First-principles data

With r²SCAN+rVV10, we obtain for VTi3S4Te4 (P3m1) (on the lattice of VSn3S4Te4) a mean distance to the closest neighbouring atom of 2.599 Å and a mean distance between the titanium site and the 6 closest atoms of 2.596 Å.

With HSE, we obtain for BaMn$_2$F$_6$ (P$\bar{3}$1m, No. 162) (on the lattice of PbMn2F6) a mean distance to the closest neighbouring atom of 2.152 Å and a mean distance between the barium site and the 6 closest atoms of 2.558 Å.

With r²SCAN, we obtain for In$_2$AlN$_2$As (P3m1, No. 156) (on the lattice of In2AlN2P) a mean distance to the closest neighbouring atom of 2.095 Å and a mean distance between the arsenic site and the 4 closest atoms of 2.451 Å.

With HSE, we obtain for tetragonal barium tungsten oxide (+2.25% shear strain between [001] and [110]) a mean distance to the closest neighbouring atom of 1.941 Å, a shortest W–X distance (X in the first shell) of 1.782 Å and a largest W–ligand distance in the first coordination shell of 1.784 Å.

With GGA-PBEsol, we obtain for Co$_2$AuSn (P4/mmm, No. 123) (+2% biaxial strain in the (100) plane, other dimensions held) a mean distance to the closest neighbouring atom of 2.685 Å, a shortest Au–X distance (X in the first shell) of 2.685 Å and a largest Au–ligand distance in the first coordination shell of 2.852 Å.

With r²SCAN, we obtain for YRuIr (Imma, No. 74) (-3.6% biaxial strain in the (001) plane, other dimensions held) a mean distance to the closest neighbouring atom of 2.687 Å, a shortest Ru–X distance (X in the first shell) of 2.488 Å and a largest Ru–ligand distance in the first coordination shell of 2.627 Å.

With GGA-PBEsol, we obtain for VPt$_2$Ge (I4/mmm, No. 139) (on the lattice of VNi2Ge) a mean distance to the closest neighbouring atom of 2.525 Å and a mean distance between the platinum site and the 12 closest atoms of 2.556 Å.

Calculations on hexagonal cadmium(II) telluride (+1.2% shear strain between [11-20] and [1-100]) with HSE yield a mean distance to the closest neighbouring atom of 2.838 Å, a shortest Te–X distance (X in the first shell) of 2.838 Å and a largest Te–ligand distance in the first coordination shell of 2.846 Å.

With HSE, we obtain for LaPtSbO$_6$ (P312, No. 149) (-2.4% biaxial strain in the (10-10) plane, other dimensions held) a mean distance to the closest neighbouring atom of 2.021 Å, a shortest Pt–X distance (X in the first shell) of 1.986 Å and a largest Pt–ligand distance in the first coordination shell of 1.992 Å.

With r²SCAN, we obtain for TiFeNi$_2$ (I4/mmm, No. 139) (on the lattice of TiFePt2) (remark: doubtful) a mean distance to the closest neighbouring atom of 2.726 Å and a mean distance between the nickel site and the 12 closest atoms of 2.734 Å.

With GGA-PBEsol, we obtain for Hg$_4$SnS$_4$Te (R3m, No. 160) (on the lattice of Pb4SnS4Te) a mean distance to the closest neighbouring atom of 2.625 Å and a mean distance between the mercury site and the 6 closest atoms of 3.114 Å.

Calculations on SnGe4Si7 (P3m1) (+3% biaxial strain in the (0001) plane, other dimensions held) with r²SCAN yield a mean distance to the closest neighbouring atom of 2.428 Å, a shortest Sn–X distance (X in the first shell) of 2.569 Å and a largest Sn–ligand distance in the first coordination shell of 2.622 Å.